Simulation summary

Q: What does DFT-PBEsol give for the (010) Ti6TaIn5 surface in Cmmm (6.6 Å thick film)?
A: The average DOS within approximately ±0.2 eV of the Fermi level is 1.497 states/eV per atom.

Task: estimate the DFT-PBEsol result for Ba2SnGe in Amm2.
Answer: average DOS within approximately ±0.2 eV of the Fermi level 0.387 states/eV per atom and mean magnitude of the group velocity on the Fermi surface 3.021 10⁵ m/s

Q: What does DFT-HSE06 give for the (11-20) V4AgGaC2 surface in P-6m2 (7.2 Å thick film)?
A: The average DOS within approximately ±0.2 eV of the Fermi level is 0.388 states/eV per atom.

Q: What does DFT-PBEsol give for a (001)-cut slab of Zn3In (~8 Å thick)?
A: The average DOS within approximately ±0.2 eV of the Fermi level is 0.329 states/eV per atom.

Task: estimate the DFT-PBEsol result for the (110) RuCo4Ni3 surface in Pmm2 (6.1 Å thick film).
Answer: average DOS within approximately ±0.2 eV of the Fermi level 1.405 states/eV per atom, spin polarization around the Fermi energy -39.22 % and maximum local spin moment 1.799 Bohr magnetons

Task: estimate the DFT-HSE06 result for the (11-20) surface of AuSn2Sb in R-3m (4.2 Å film).
Answer: average DOS within approximately ±0.2 eV of the Fermi level 0.400 states/eV per atom

Task: estimate the DFT-PBEsol result for the (110) Ti5Ru4Rh surface in P4/mmm (6.5 Å thick film).
Answer: average DOS within approximately ±0.2 eV of the Fermi level 0.765 states/eV per atom

Q: What does DFT-r2SCAN give for the (101) Sc3Ru2Al surface in P4/mmm (9.2 Å thick film)?
A: The average DOS within approximately ±0.2 eV of the Fermi level is 0.695 states/eV per atom.

Task: estimate the DFT-HSE06 result for the (110) surface of Mn4CuAl5 in P4/mmm (7.8 Å film).
Answer: average DOS within approximately ±0.2 eV of the Fermi level 0.335 states/eV per atom, spin polarization around the Fermi energy -29.18 % and maximum local spin moment 3.846 Bohr magnetons

Q: What does vdW-DF2 give for the (010) Ca4PdIn surface in C2/c (13.8 Å thick film)?
A: The average DOS within approximately ±0.2 eV of the Fermi level is 0.720 states/eV per atom.

Task: estimate the PBEsol+SOC result for NpAl4 in Imma (remark: not the ground state).
Answer: average DOS within approximately ±0.2 eV of the Fermi level 1.356 states/eV per atom, maximum local spin moment 3.112 Bohr magnetons and maximum magnitude of the site-projected orbital moment 3.027 Bohr magnetons

Q: What does DFT-r2SCAN give for Pd6Zn2B in Fm-3m?
A: The average DOS within approximately ±0.2 eV of the Fermi level is 0.379 states/eV per atom.

Q: What does DFT-PBEsol give for the (11-20) BaAuSn surface in P-6m2 (4.9 Å thick film) (remark: doubtful)?
A: The average DOS within approximately ±0.2 eV of the Fermi level is 0.486 states/eV per atom.

Q: What does DFT-PBEsol give for the (101) surface of Co2PtNi2Al5 in P4/mmm (8.3 Å film)?
A: The average DOS within approximately ±0.2 eV of the Fermi level is 0.622 states/eV per atom, the spin polarization around the Fermi energy is -16.19 % and the maximum local spin moment is 1.061 Bohr magnetons.

Task: estimate the DFT-HSE06 result for the (110) surface of MgYAuAg in F-43m (7.3 Å film).
Answer: average DOS within approximately ±0.2 eV of the Fermi level 0.512 states/eV per atom

Task: estimate the DFT-r2SCAN result for the (100) surface of Pt4Pd3 in Immm (4.1 Å film).
Answer: average DOS within approximately ±0.2 eV of the Fermi level 2.389 states/eV per atom

Task: estimate the DFT-r2SCAN result for YCoAl2 in Cmcm.
Answer: average DOS within approximately ±0.2 eV of the Fermi level 0.718 states/eV per atom

Q: What does HSEsol give for the (100) MnFeCoNi surface in I-4m2 (5.2 Å thick film)?
A: The average DOS within approximately ±0.2 eV of the Fermi level is 0.197 states/eV per atom, the spin polarization around the Fermi energy is 26.54 % and the maximum local spin moment is 4.193 Bohr magnetons.

Q: What does GAM give for the (110) Nb2VMo surface in Fm-3m (4.5 Å thick film)?
A: The average DOS within approximately ±0.2 eV of the Fermi level is 1.766 states/eV per atom.

Task: estimate the rev-vdW-DF2 result for IrCo2Al4 in R-3m.
Answer: average DOS within approximately ±0.2 eV of the Fermi level 0.599 states/eV per atom

Q: What does r2SCAN+SOC give for PdAu2Zn2 in R-3m?
A: The average DOS within approximately ±0.2 eV of the Fermi level is 0.210 states/eV per atom.

Q: What does BEEF-vdW give for the (11-20) surface of MgPt2Zn2Ga2 in R-3m (10.8 Å film)?
A: The average DOS within approximately ±0.2 eV of the Fermi level is 0.393 states/eV per atom.

Task: estimate the HSE03 result for ScRh2Si2 in I4/mmm.
Answer: average DOS within approximately ±0.2 eV of the Fermi level 0.332 states/eV per atom

Task: estimate the r2SCAN+D3(BJ) result for MgAg2Cu in I4/mmm.
Answer: average DOS within approximately ±0.2 eV of the Fermi level 0.273 states/eV per atom and mean magnitude of the group velocity on the Fermi surface 12.96 10⁵ m/s

Task: estimate the DFT-PBEsol result for Ti3Nb2C2N3 in I4/mmm.
Answer: average DOS within approximately ±0.2 eV of the Fermi level 0.381 states/eV per atom, Hill shear modulus 190.7 GPa, E_Hill 472.6 GPa, single-crystal elastic constant C11 552.6 GPa, single-crystal elastic constant C12 231.5 GPa and single-crystal elastic constant C13 126.4 GPa

Task: estimate the DFT (LDA) result for the (10-10) surface of BaMg2 in P63/mmc (11.3 Å film).
Answer: average DOS within approximately ±0.2 eV of the Fermi level 0.882 states/eV per atom

Task: estimate the BLYP result for the (100) LaRuGe3 surface in I4mm (8.8 Å thick film).
Answer: average DOS within approximately ±0.2 eV of the Fermi level 0.526 states/eV per atom

Task: estimate the DFT-r2SCAN result for a (100)-cut slab of Pd8Ag (t_film ≈ 8 Å, surface ∥ parent {110}_cubic, outermost Pd → Co).
Answer: average DOS within approximately ±0.2 eV of the Fermi level 0.616 states/eV per atom, spin polarization around the Fermi energy -59.63 % and maximum local spin moment 2.267 Bohr magnetons

Q: What does DFT-PBEsol give for the (100) TaNi5 surface in Cmmm (7.2 Å thick film)?
A: The average DOS within approximately ±0.2 eV of the Fermi level is 0.894 states/eV per atom.

Q: What does HSE03 give for the (10-10) LaScNi2Sn2 surface in P-3m1 (7.6 Å thick film)?
A: The average DOS within approximately ±0.2 eV of the Fermi level is 0.645 states/eV per atom.

Task: estimate the DFT-PBEsol result for Au2Cu in P-62m.
Answer: average DOS within approximately ±0.2 eV of the Fermi level 0.296 states/eV per atom

Q: What does DFT (LDA) give for the (110) NbRuNiAl surface in F-43m (8.6 Å thick film)?
A: The average DOS within approximately ±0.2 eV of the Fermi level is 0.795 states/eV per atom.